Computed values

a-ZrO2/Tl3Zr interface by r²SCAN (remark: a learned potential made the glass) => metal work function after separation from the dielectric 3.43 eV, work of separation W_sep without relaxation 1.14 J m⁻²
Pb on amorphous Al2O3 by r²SCAN (remark: a learned potential made the glass) => metal work function after separation from the dielectric 3.84 eV, work of separation W_sep without relaxation 0.256 J m⁻²
a-Al2O3/AlSb interface by r²SCAN (remark: a learned potential made the glass) => metal work function after separation from the dielectric 4.19 eV, work of separation W_sep without relaxation 1.52 J m⁻²
Ag on amorphous Al2O3 by r²SCAN (remark: a learned potential made the glass) => metal work function after separation from the dielectric 4.04 eV, work of separation W_sep without relaxation 0.517 J m⁻²
Sc3Zn on amorphous ZrO2 by r²SCAN (remark: a learned potential made the glass) => metal work function after separation from the dielectric 3.15 eV, work of separation W_sep without relaxation 4.74 J m⁻²
a-Al2O3/HfSi3 interface by r²SCAN (remark: a learned potential made the glass) => metal work function after separation from the dielectric 4.31 eV, work of separation W_sep without relaxation 1.36 J m⁻²
a-Al2O3/Ni3Ru interface by r²SCAN (remark: a learned potential made the glass) => metal work function after separation from the dielectric 4.46 eV, work of separation W_sep without relaxation 1.57 J m⁻²
a-ZrO2/Y3Mo interface by r²SCAN (remark: a learned potential made the glass) => metal work function after separation from the dielectric 3.11 eV
a-ZrO2/AuIr interface by r²SCAN (remark: a learned potential made the glass) => metal work function after separation from the dielectric 4.95 eV, work of separation W_sep without relaxation 0.650 J m⁻²
a-Al2O3/Nb3Sc interface by r²SCAN (remark: a learned potential made the glass) => metal work function after separation from the dielectric 3.18 eV, work of separation W_sep without relaxation 3.71 J m⁻²
a-Al2O3/Hf3Sb interface by r²SCAN (remark: a learned potential made the glass) => metal work function after separation from the dielectric 3.68 eV, work of separation W_sep without relaxation 1.88 J m⁻²
a-ZrO2/WSi interface by r²SCAN (remark: a learned potential made the glass) => metal work function after separation from the dielectric 4.66 eV, work of separation W_sep without relaxation 1.66 J m⁻²
a-Al2O3/MgNb interface by r²SCAN (remark: a learned potential made the glass) => metal work function after separation from the dielectric 3.38 eV, work of separation W_sep without relaxation 1.72 J m⁻²
a-ZrO2/W3Ru interface by r²SCAN (remark: a learned potential made the glass) => metal work function after separation from the dielectric 4.33 eV, work of separation W_sep without relaxation 2.92 J m⁻²
W3Co on amorphous HfSiO4 by r²SCAN (remark: a learned potential made the glass) => metal work function after separation from the dielectric 4.24 eV, work of separation W_sep without relaxation 1.75 J m⁻²
a-ZrO2/MnTi interface by r²SCAN (remark: a learned potential made the glass) => metal work function after separation from the dielectric 3.64 eV, work of separation W_sep without relaxation 4.02 J m⁻²
a-HfSiO4/WZr interface by r²SCAN (remark: a learned potential made the glass) => metal work function after separation from the dielectric 3.29 eV, work of separation W_sep without relaxation 2.29 J m⁻²
a-HfSiO4/TaZr interface by r²SCAN (remark: a learned potential made the glass) => metal work function after separation from the dielectric 3.29 eV, work of separation W_sep without relaxation 2.28 J m⁻²
a-HfSiO4/CoNb interface by r²SCAN (remark: a learned potential made the glass) => metal work function after separation from the dielectric 3.85 eV, work of separation W_sep without relaxation 1.66 J m⁻²
a-HfO2/InTi interface by r²SCAN (remark: a learned potential made the glass) => metal work function after separation from the dielectric 3.67 eV, work of separation W_sep without relaxation 1.81 J m⁻²
a-Al2O3/Co3Cr interface by r²SCAN (remark: a learned potential made the glass) => metal work function after separation from the dielectric 4.30 eV, work of separation W_sep without relaxation 1.78 J m⁻²
a-Al2O3/HfNi interface by r²SCAN (remark: a learned potential made the glass) => metal work function after separation from the dielectric 3.63 eV, work of separation W_sep without relaxation 2.93 J m⁻²
a-ZrO2/IrMg interface by r²SCAN (remark: a learned potential made the glass) => metal work function after separation from the dielectric 3.41 eV, work of separation W_sep without relaxation 2.79 J m⁻²
a-HfO2/Au3Sr interface by r²SCAN (remark: a learned potential made the glass) => metal work function after separation from the dielectric 2.58 eV, work of separation W_sep without relaxation 1.83 J m⁻²